{"formula": "ZnSiO₃", "sg": "No. 62", "xc": "SevenNet-0 (machine-learned potential)", "lowest optical-branch frequency at the BZ center (negative for an imaginary mode) [cm^-1]": 113.3}